Calculated properties

r2SCAN run on TaNb3Sb4 in #8, Mo_Nb (site 2 of 4), 1 of 12 replaced (remark: doubtful: it includes the strain energy of another functional's geometry) finished: substitution energy = 1.03 eV
PBE run on LiBeAs in #129, (100) surface plane, 7.5 Å slab finished: surface energy = 0.58 J/m2
PBEsol run on Hf2CH in R-3m, F substituting for C, 1 in 7 finished: lattice constant a = 3.256 Å, lattice constant c = 15.73 Å, mean distance from the doped site to its 6 nearest neighbours = 2.351 Å, change in volume per atom = 0.079 %
MACE-MPA-0 (machine-learned potential) run on rhombohedral BaTiO3, neutral v_O, 35-atom supercell, elemental reference states finished: formation energy = 4.80 eV
PBEsol run on dhcp Al, (0001) surface plane, 4.7 Å slab finished: surface energy = 0.89 J/m2 [expt.: Al (Fm-3m): mean surface energy = 0.98 J/m² (crystal-vapor)]
r2SCAN0 run on BiSbTe3 in P2/m finished: computed band gap = 1.27 eV
MS2 run on 1T-SnSe2 in P-3m1, sheet, 1 layer finished: ionization potential = 6.17 eV
PBEsol run on LiFeF3 in #198 finished: largest spin moment on one atom = 3.651 μB
WC run on TaNb3Ru4, (010) slab, around 12 Å in thickness, indices relative to the ordered structure's axes, outermost Nb exchanged for W finished: density of states within about 0.2 eV of the Fermi level = 0.816 states/eV per atom
r2SCAN+rVV10 run on ZrO2 in P42/nmc, (100) surface, 9.0 Å film finished: electron affinity = 1.91 eV [expt.: ZrO2 (phase not stated): electron affinity = 2.07 eV]
PET-MAD-S 1.6 (machine-learned potential) run on MoPI in P63mc (remark: doubtful: it includes the strain energy of another functional's geometry) finished: formation energy = -0.01 eV/atom
PBEsol run on L12 TiNi3 finished: formation energy = -0.50 eV/atom [expt.: TiNi3 (DO24, P63/mmc): formation enthalpy = -140 kJ/mol, or -0.36 eV/atom]
PBE run on InB2N3, neutral v_N in a sheet, 24-atom supercell (remark: doubtful) finished: ionization potential = 4.00 eV
HSE06 run on Al2CS in R3m, (11-20) surface, 6.9 Å film finished: electron affinity = 3.43 eV
rSCAN run on C in #227, (110) surface plane, 8.8 Å slab, dangling bonds saturated with H finished: ionization potential = 3.23 eV
PET-OMAD-S (machine-learned potential) run on V3B2 in #127, (100) surface plane, 11.4 Å slab finished: surface energy = 3.96 J/m2